First-principles data

PET-OMat-S (machine-learned potential) gives Al2YLa (Amm2, No. 38) a lowest q = 0 optical phonon frequency ν_opt (minus sign if imaginary) of 102.6 1/cm.
HSE06 predicts that Al2BeSiN4 (I-42m, No. 121) has an atomic volume of 9.4 Å³ per atom.
HSE06 predicts that LuSb2O4Cl (P4/mmm) has a computed band gap Eg of 1.78 eV.
HSE12s gives CH2N4 (P1) a computed direct gap Eg,dir of 6.956 eV.
SevenNet-l3i5 (machine-learned potential) predicts that Hf2Ge (I4/mcm) (-0.8% biaxial strain in the (110) plane) has an atomic volume of 19.3 Å³ per atom.
LDA gives Al5Cu3Ru (I-4m2, No. 119) ([100] axis strained uniaxially by +1.2%) a density of states within about 0.2 eV of the Fermi energy of 0.469 states/eV per atom.
HSE06+D3(BJ) predicts that C4Se6 (P2_1/c, No. 14) has a computed band gap Eg of 1.79 eV.
MACE-MPA-0+D3(BJ) (machine-learned potential) predicts that Ba2Y2Si2O (I4/mmm) has a ΔEf of -1.33 eV/atom.